Computed values

At the DFT (r2SCAN) level, Sc6As2Te3Se in C2/m shows a density of states at the Fermi energy of 0.48 per eV per atom.

At the DFT (r2SCAN) level, Zr4CuSb7 in P4bm shows a density of states at the Fermi energy of 0.42 per eV per atom.

At the DFT (r2SCAN) level, TiNbIrPt in Pmmm shows a density of states at the Fermi energy of 0.90 per eV per atom.

According to DFT (r2SCAN), ErPt in Pnma has a density of states at the Fermi energy of 0.52 per eV per atom.

At the r2SCAN+rVV10 level, La4IrTe2Se in P2/m shows a density of states at the Fermi energy of 0.73 per eV per atom.

At the DFT (r2SCAN) level, CaYMgZn in P4mm shows a density of states at the Fermi energy of 0.68 per eV per atom.

According to DFT (r2SCAN), VAlGe in P4/nmm has a density of states at the Fermi energy of 0.52 per eV per atom.

According to DFT (r2SCAN), Ag6ZrF12 in R-3 has a density of states at the Fermi energy of 0.46 per eV per atom.